First-principles data

- Nb2Se3Te3 [Pm, #6]: LDA (remark: doubtful: it includes the strain energy of another functional's geometry) alloy formation enthalpy from the P21/m parent compounds NbTe3 and NbSe3 15.04 meV/atom